Simulation summary

DFT-LDA predicts that a free-standing 2D crystal of MoSSe (εyy = +1.6%, other strain components zero, y in-plane and ⊥ shortest lattice vector) has an average nearest-neighbor distance ⟨dNN⟩ of 2.426 Å, a distance between the outermost atomic planes of 3.198 Å, a shortest center-to-vertex distance in the Se coordination polyhedron of 2.502 Å and a longest Se bond length in the first coordination shell of 2.512 Å.